Simulation summary

rhombohedral ReRu (R-3m); RPBE; electronic density of states near the Fermi level (within about 0.2 eV) 0.989 states/eV per atom; ⟨v_F⟩ 5.590 10⁵ m/s